Computed values

Hf$_3$RhCo$_2$Al$_3$ in P$\bar{6}$2m, (10$\bar{1}$0) facet, 11.9 Å thick layer by MGGAC → electronic density of states near the Fermi level (within about 0.2 eV) 0.671 states/eV per atom
NbPd in P4/mmm, (110) facet, 9.8 Å thick layer by PET-MAD-S 1.6 (machine-learned potential) → surface energy γ 2.53 J m⁻²